Within PBEsol, Si: silicon with 1 O and 3 H added, in charge state −1, structure 370b0a is found to have an energy change from the start of -0.23 eV.